DFT results

orthorhombic lead zirconium oxide, Au interstitial
functional: DD-RSH-CAM
remark: this charge state isn't settled
nearest-neighbour distance d<sub>NN</sub> of Au (neighbour: O), charge -5: 2.58 Å